Calculated properties

When a polar o-phase (Pca21) ZrO2 (011) film with 8 layers of metal ions and vacuum on both sides (polar c axis, 1 O replaced by N on the positive surface and as many H⁺ adsorbed on the negative surface per 38 Å² cell) is calculated with r2SCAN+rVV10 (remark: not checked against measurements; sensitive to the arrangement of H; the k-mesh can miss a band edge), the ionisation energy (polarization's positive face) is 5.87 eV, the ionisation energy (polarization's negative face) is 5.66 eV, the electron affinity (polarization's positive face) is 2.17 eV, the electron affinity (polarization's negative face) is 1.96 eV and the theoretical band gap (counting any surface states) is 3.70 eV.